Calculated properties

Within r2SCAN+rVV10, the reaction O-SnCl3* + H2O → O-SnCl2(OH)* + HCl (co-reactant's ligand exchange; following O-H* + SnCl4 → O-SnCl3* + HCl; the grafted Sn is bonded to one O of the surface) on (101) face of α-cristobalite (SiO<sub>2</sub>) bearing 4.9 single silanols (≡Si–OH) per square nanometre (periodic cell with a 1.63 nm² cross section) (remark: this method missed its lab check on barriers) is found to have a forward barrier from the adsorbed state of 1.01 eV, an E(TS) − E(separated reactants) of -0.07 eV, a transition-state energy relative to the adsorbed products of 0.04 eV and an overall energy barrier including desorption (largest rise from any state to a subsequent one) of 1.47 eV.
The reaction N-H* + Ge(OMe)4 → N-Ge(OMe)3* + MeOH (first ligand exchange) on β-Si<sub>3</sub>N<sub>4</sub>(0001) surface with 6.0 NH<sub>2</sub>/nm² and 6.0 NH/nm² (periodic cell with a 1.50 nm² cross section) was studied in HSE06-D3(BJ)//r2SCAN+rVV10 (remark: r2SCAN+rVV10 missed its lab check on barriers), where its forward barrier from the adsorbed state equals 0.60 eV, its E(TS) − E(separated reactants) equals -0.18 eV, its transition-state energy relative to the adsorbed products equals 0.60 eV and its overall energy barrier including desorption (largest rise from any state to a subsequent one) equals 0.60 eV.
Within rev-vdW-DF2//r2SCAN+rVV10, the reaction AlMe2* → AlMe* + Me* (further dissociation; following AlMe3 → AlMe2* + Me*; the grafted Al is bonded to two Si of the surface) on bare Si(100)-p(2×2) with buckled dimers (periodic cell with a 1.18 nm² cross section) (remark: not checked against measurements) is found to have an activation energy of 0.52 eV and an energy barrier in the reverse direction of 1.25 eV.
The ligand transfer F* + AlCl2(CH3) → Cl* + AlFCl(CH3), which hands Cl to a top Hf atom (originally bonded to 6 F) on (100) HfF<sub>4</sub> surface (lateral cell area of 1.52 nm²) was studied in r2SCAN+rVV10 (remark: this method missed its lab check on barriers), where its activation energy from the initial state equals 0.09 eV, its energy of the TS referenced to the separated reactants equals -1.48 eV, its E<sub>TS</sub> − E<sub>products</sub>(ads) equals 0.57 eV and its overall barrier including desorption (largest rise from any state to a later one) equals 2.05 eV.
Within RPBE//r2SCAN+rVV10, the reaction SiH2Cl* → SiH2* + Cl* (decomposition of an adsorbed fragment; the group's Cl moves to a surface Ge atom that is three or more bonds from its site, and its Si atom bonds to a surface Ge atom that is two bonds from its site) at the two atoms of one dimer (Ge-SiH2Cl and Ge-Cl) on otherwise clean Ge(001)-2×1 with an in-plane strain of +1.5% (2.64 nm² slab cell) (remark: r2SCAN+rVV10 missed its lab check on barriers; a state with two lone dangling bonds may have a lower, spin-polarized form; may be too high, as neighbouring dimers tilt alike at a saddle) is found to have an activation energy of 1.19 eV and a reverse barrier height E<sub>b</sub>,rev of 0.54 eV.
The etch step HBr(g) → Br (on 1 Hf) + H (on 1 O), with the surface's Hf-F and Hf-F formed, and O-Hf and Hf-F parted (HBr splitting its H-Br bond, starting over Hf and O) on F-terminated m-HfO<sub>2</sub>(-111) (18.3 F nm⁻²) (lateral cell area of 1.31 nm²) was studied in r2SCAN+rVV10 (remark: not checked against measurements; a higher saddle may lie on the way; the saddle covers only a later part of the step; the surface is metastable, as it has a lower form), where its activation energy E<sub>a</sub>, referenced to the adsorbed state equals 0.99 eV, its energy of the TS referenced to the separated reactants equals 0.63 eV and its effective barrier, defined as the largest rise from any state to a later state equals 0.99 eV.
Within RPBE//r2SCAN+rVV10, the etch step (*GeH)(*Si)2Si(OH) + H2O(g) → (*Si)2Si(OH)2 + *GeH2 (H2O breaking the Si-Ge dimer bond) on H-terminated Si<sub>0.5</sub>Ge<sub>0.5</sub>(100)-(2×1) with one H per dimer atom (1.22 nm² surface cell, reaction at Si breaking its 2.47 Å bond, initial-state bond distances 1.66 Å (O), 2.35 Å (Si), 2.36 Å (Si) and 2.47 Å (Ge)) (remark: r2SCAN+rVV10 missed its lab check on barriers; one random arrangement of the alloy) is found to have a forward barrier from the adsorbed state of 1.36 eV.
The reaction O-H* + MgCp2 → O-Mg(C5H5)* + CpH (first ligand exchange) on hydroxylated anatase TiO2(001), with 4.7 terminal OH per nm² (1.28 nm² cell) was studied in RPBE//r2SCAN+rVV10 (remark: r2SCAN+rVV10 missed its lab check on barriers; a structure isn't fully relaxed; charge probably enters the slab's conduction band, so it's sensitive to the k-mesh and method), where its reaction barrier, largest energy increase from a minimum to a saddle equals 0.55 eV.